First-principles data

Within GLLB-SC, trigonal Cd3 S5 Te1 Zn3 in P3m1 is found to have a hole mass (harmonic mean over directions) of 0.312 m_e.
GaAlN2 in P3m1 (-1% biaxial strain in the (0001) plane) was studied in PBE, where its hole mass (harmonic mean over directions) equals 0.673 m_e, its energy relative to the unstrained cell equals 3.127 meV/atom and its mean in-plane stress, positive in tension equals -4.411 GPa.
MoSeTe in P-6m2 was studied in rev-vdW-DF2 (remark: doubtful), where its hole mass (harmonic mean over directions) equals 0.904 m_e.
trigonal yttrium gallium nitride YGa<sub>2</sub>N<sub>3</sub> in P-3m1 (at the lattice parameters of YSc<sub>2</sub>N<sub>3</sub>) was studied in r2SCAN+rVV10, where its hole mass (harmonic mean over directions) equals 0.652 m_e.
Within PBEsol, monoclinic Ge1 O4 Si1 in P2<sub>1</sub> (biaxially strained by +3% in the (001) plane, cell otherwise fixed) is found to have a hole mass (harmonic mean over directions) of 2.511 m_e.
cubic lead scandium niobate in Fm-3m was studied in PBEsol, where its hole mass (harmonic mean over directions) equals 0.447 m_e.
dolomite-type CaB<sub>2</sub>SnO<sub>6</sub> (pressurized to 12 GPa) was studied in rSCAN, where its hole mass (harmonic mean over directions) equals 2.370 m_e.
A sheet of PbSeO3 was studied in PBEsol, where its hole mass (harmonic mean over directions) equals 1.038 m_e.
orthorhombic indium aluminum nitride InAl<sub>2</sub>N<sub>3</sub> in Immm (at the lattice parameters of GaAl<sub>2</sub>N<sub>3</sub>) was studied in PBE+D3(BJ), where its hole mass (harmonic mean over directions) equals 0.681 m_e.
Within mBJ, TiCoBi in F-43m is found to have a hole mass (harmonic mean over directions) of 0.671 m_e.
trigonal scandium indium gallium oxide ScInGa<sub>2</sub>O<sub>6</sub> in P3m1 was studied in PBE (remark: doubtful), where its hole mass (harmonic mean over directions) equals 0.758 m_e.
rhombohedral gallium aluminum oxide Ga<sub>3</sub>AlO<sub>6</sub> in R3 (biaxially strained by +4.5% in the (0001) plane, cell otherwise fixed) was studied in PBE, where its hole mass (harmonic mean over directions) equals 1.753 m_e, its energy relative to the unstrained cell equals 57.52 meV/atom and its mean in-plane stress, positive in tension equals 19.39 GPa.
Within TASK, cubic HfSiO<sub>4</sub> (hafnium silicate) in F-43m (remark: doubtful) is found to have a hole mass (harmonic mean over directions) of 2.295 m_e.
A sheet of Al4Se3S was studied in r2SCAN (remark: doubtful), where its hole mass (harmonic mean over directions) equals 2.248 m_e.
monoclinic Ge4 S1 Se1 Te2 in Pm (shear strain of +2.25% between the [100] and [010] directions) was studied in GLLB-SC, where its hole mass (harmonic mean over directions) equals 0.206 m_e.
Within r2SCAN+rVV10, tetragonal strontium tin bromide SrSnBr<sub>4</sub> in P4/nmm is found to have a hole mass (harmonic mean over directions) of 1.047 m_e.